Calculations on a 2D slab of GeO2Sn with DFT-PBEsol yield an ionization potential (IP) of 5.47 eV.